First-principles data

Crystal, Space group, System, Theory, Remark, Calculated band gap E_g [eV]
C₄H₆N₄O₃Se₂, #2, 1 GPa, DD-RSH-CAM, -, 5.92
cubic perovskite NiTlF₃, #221, "+2% (110) biaxial strain, out-of-plane dimension fixed", Hartree-Fock, -, 11.34
UWB4, Cmmm, "+3% biaxial strain in the (001) plane, other dimensions held", BLYP, -, 0.00
NaLiV2Se3S, C2/m, "+3% biaxial strain in the (001) plane, other dimensions held", evGW0@r2SCAN, -, 0.69
TiSOCl6, P-1, -2% biaxial strain in the (001) plane, r2SCAN+rVV10, -, 2.62
Al₂Ru₃Mn, #123, -, LDA, not the ground state, 0.00
Al₂NiCoIr₂Hf₂, #115, uniaxially strained by +1% along [100], r²SCAN, -, 0.00
PdPt₂Fe₈Mn, #38, -, HSE06, not the ground state, 0.00